When K5Np2F12 in C2/m is calculated with HSE, the computed direct band gap is 0.32 eV.

When Cs5 Fe1 O4 in P2$_{1}$/c is calculated with HSE, the computed direct band gap is 2.69 eV.

When Ni3Cr10O18 in P-3 is calculated with HSE, the computed direct band gap is 3.97 eV.

When InCr5S8 in C2/m is calculated with HSE, the computed direct band gap is 2.22 eV.

When NiTh(PO4)2 in P-3m1 is calculated with r2SCAN+U, the computed direct band gap is 4.72 eV and the computed energy gap including spin-orbit interaction is 4.66 eV.

When C$_{7}$H$_{16}$B$_{9}$N in Cc is calculated with r2SCAN+rVV10, the computed direct band gap is 2.72 eV.

When Ba2CaCuSb2F14 in C2/c is calculated with r²SCAN, the computed direct band gap is 2.09 eV and the computed energy gap including spin-orbit interaction is 2.09 eV.

We ran HSE on Br6 Pb1 Tl1 Y1 in P$\bar{3}$1c and found that its computed direct band gap is 4.32 eV, its computed energy gap including spin-orbit interaction is 3.57 eV and its computed min. direct gap (incl. SOC) is 3.57 eV.

We ran HSE on Ra4Mn3AmO12 in R-3m and found that its computed direct band gap is 2.80 eV.

When Br6 Cs1 La1 Rb2 in P2$_{1}$/c is calculated with HSE, the computed direct band gap is 5.77 eV, the computed energy gap including spin-orbit interaction is 5.63 eV and the computed min. direct gap (incl. SOC) is 5.63 eV.

We ran HSE on C$_{12}$H$_{10}$N$_{2}$NiO$_{4}$ in C2/c and found that its computed direct band gap is 4.19 eV.

We ran HSE on Cr1 K1 Mo2 O8 in P$\bar{3}$m1 and found that its computed direct band gap is 4.36 eV.

We ran HSE on F1 O2 V1 in Pnma and found that its computed direct band gap is 4.32 eV and its computed energy gap including spin-orbit interaction is 4.09 eV.

When Ge2 I6 V1 in C2/m is calculated with HSE, the computed direct band gap is 2.56 eV and the computed energy gap including spin-orbit interaction is 2.50 eV.

We ran HSE on C$_{10}$H$_{10}$Cl$_{10}$Cu$_{3}$N$_{2}$ in P$\bar{1}$ and found that its computed direct band gap is 2.89 eV.

We ran HSE on F6 K4 Mn1 in R$\bar{3}$c and found that its computed direct band gap is 5.00 eV.

When C$_{15}$H$_{16}$BrNO$_{4}$ in P2$_{1}$ is calculated with HSE, the computed direct band gap is 4.93 eV and the computed energy gap including spin-orbit interaction is 4.86 eV.

When C$_{2}$H$_{6}$Cd in P2$_{1}$/c is calculated with HSE, the computed direct band gap is 4.79 eV and the computed energy gap including spin-orbit interaction is 4.77 eV.

We ran r²SCAN on As1 Cu1 Se3 Sn1 in P2$_{1}$/m and found that its computed direct band gap is 0.59 eV and its computed energy gap including spin-orbit interaction is 0.46 eV.

We ran HSE on Co1 Cu1 F6 Fe1 in P4$_{2}$nm and found that its computed direct band gap is 1.32 eV.

We ran HSE on F6 Fe1 Th1 in I4/mmm and found that its computed direct band gap is 4.04 eV and its computed energy gap including spin-orbit interaction is 3.84 eV.

When K2VBr5 in C2 is calculated with HSE, the computed direct band gap is 3.17 eV.

When Cu$_{2}$Ge(PO$_{4}$)$_{2}$(OH)$_{2}$·4H$_{2}$O in P2$_{1}$/c is calculated with r²SCAN, the computed direct band gap is 1.79 eV.

When AgTaTeO6 in P-31c is calculated with HSE, the computed direct band gap is 2.44 eV, the computed energy gap including spin-orbit interaction is 2.26 eV and the computed min. direct gap (incl. SOC) is 2.40 eV.